{"formula": "Y2GeO5", "sg": "C2/c", "case": "(20-1) surface", "xc": "r2SCAN", "surface energy σ [J m⁻²]": 1.03}
{"formula": "ordered Sn0.5Ge0.5Se", "sg": "No. 26", "case": "(012) facet", "xc": "r2SCAN+rVV10", "surface energy σ [J m⁻²]": 0.36}